## B<sub>4</sub>IrSc in Pbam, no. 55
r2SCAN meta-GGA results
bulk modulus B<sub>0</sub>: 248 GPa

## LiPuBr6 in C2/m
r2SCAN+rVV10 results
modulus of the Pu atomic spin moment with SO coupling: 3.24 μB

## U3Ni3Sb4 in I-43d
r2SCAN meta-GGA results
n-type DOS effective mass: 2.5 m0
electron effective density of states (Nc) at 300 K: 1e+20 cm⁻³
energy of the next same-spin conduction band above the lowest conduction band: 0.06 eV
energy separation to the opposite-spin conduction band minimum: 0.57 eV
m<sub>h</sub>*: 5.3 m0
valence band DOS mass: 5.7 m0

## C<sub>2</sub>LuNi in Amm2, no. 38
r2SCAN meta-GGA results
2p-projected electron count per C site in the occupied bands: 3.3
barycentre of the filled part of the C 2p band referenced to the Fermi energy: -5.88 eV